We ran r²SCAN ΔSCF on r²SCAN+rVV10 geometries on a Br atom (bonded to 2 Hf of the surface) of reacted Br2 (split into Br (on Hf) and Br (on O)) on bare monoclinic HfO2(-111) (coverage 0.76 per nm²) (remark: its lab check passed, but had no case like this; other products may be lower) and found that its E_B(Br 3d5/2) (adsorbate-free surface E_vac = 0, calibrated to one experimental line) is 73.70 eV.